Calculated properties

A sheet of 1T-HfSe2 [P-3m1] (2 layers) was studied in rev-vdW-DF2, where its electron band mass equals 0.33 m0.
boron subphosphide [R-3m] was studied in GGA-PBEsol, where its electron band mass equals 0.37 m0.
Al$_{2}$InNP$_{2}$ [Imm2] was studied in r2SCAN+D4, where its electron band mass equals 0.19 m0.
Within HISS+SOC, a sheet of Ge3S2I2 [C2/m] (1 layer) is found to have an electron band mass of 0.17 m0.
Within GGA-PBEsol, orthorhombic ZnGeN2 [Pna21] is found to have an electron band mass of 0.18 m0.
Within HSE06, BeMgSi$_{2}$As$_{2}$P$_{2}$ [C2] is found to have an electron band mass of 0.36 m0.
GaInLi$_{2}$S$_{4}$ [I-4] was studied in PBEsol+D3(BJ)+SOC, where its electron band mass equals 0.31 m0.
BiAg$_{3}$Rb$_{2}$CsSb [R3m] was studied in PBEsol+D3, where its electron band mass equals 0.23 m0.
Within HSEsol, Cu$_{2}$GeS$_{2}$Te [Imm2] is found to have an electron band mass of 0.25 m0.
Within EV93, BaTeI [Immm] (remark: doubtful) is found to have an electron band mass of 0.45 m0.
Within r²SCAN, Bi$_{2}$LiNa$_{5}$O$_{8}$ [Cmmm] is found to have an electron band mass of 0.57 m0.
A 2D form of Sb$_{2}$STe$_{2}$ [R-3m] (1L) was studied in HISS, where its electron band mass equals 0.12 m0.
Within MS-PBEl, CdPb$_{5}$S$_{6}$ [P-3m1] (remark: doubtful) is found to have an electron band mass of 0.27 m0.
Cd$_{4}$MgSe$_{5}$ [I-4] was studied in r²SCAN, where its electron band mass equals 0.13 m0.
Within r²SCAN, Sc3Cu3SeS5 [P31m] is found to have an electron band mass of 0.81 m0.
GaAl$_{3}$In$_{6}$P$_{4}$As$_{6}$ [Pm] was studied in r²SCAN, where its electron band mass equals 0.08 m0.
CsLiI2 [Immm] was studied in MGGAC, where its electron band mass equals 0.70 m0.
FrRb2TaTe4 [I-42m] was studied in r2SCAN+SOC, where its electron band mass equals 0.89 m0.
MgGe2I6 [C2/m] was studied in MS0, where its electron band mass equals 0.50 m0.
CsRbInBiI6 [R3] was studied in r²SCAN, where its electron band mass equals 0.22 m0.
Within r²SCAN, Cu2SiTe3 [Fdd2] (remark: doubtful) is found to have an electron band mass of 0.08 m0.
A sheet of TaO2I [Cmcm] (1 layer) was studied in LDA, where its electron band mass equals 0.29 m0.
InAl2As3 [Cc] was studied in SOGGA, where its electron band mass equals 0.07 m0.
HgCd$_{2}$Mg$_{2}$SeTe$_{4}$ [C2] was studied in TASK, where its electron band mass equals 0.22 m0.